Computed values

SiO2 on the polar faces of Al0.25Ga0.75N, mean line of the regular Si atoms inside the amorphous SiO2 in a stack | PBEsol on HSE06 geometries (remark: one small model of the interface; the frozen core made Si's shifts 12% too large in test molecules) | standard deviation over atoms of the initial-state Si 2p shift: 0.18 eV
SiO2 on the polar faces of GaN, mean line of the regular Si atoms inside the amorphous SiO2 in a stack | PBEsol on HSE06 geometries (remark: one small model of the interface; the frozen core made Si's shifts 12% too large in test molecules) | standard deviation over atoms of the initial-state Si 2p shift: 0.14 eV
o-Hf₀.₅Zr₀.₅O₂(100) on a-SiO₂, mean line of the regular Si atoms inside the amorphous SiO2 in a stack | PBEsol on HSE06 geometries (remark: one small model of the interface; the alloy is an ordered stand-in; the frozen core made Si's shifts 12% too large in test molecules) | standard deviation over atoms of the initial-state Si 2p shift: 0.19 eV
Si(001)–HfO₂ interface, mean line of the regular Si atoms inside the Si in a stack | PBEsol on HSE06 geometries (remark: one small model of the interface; the frozen core made Si's shifts 12% too large in test molecules) | standard deviation over atoms of the initial-state Si 2p shift: 0.08 eV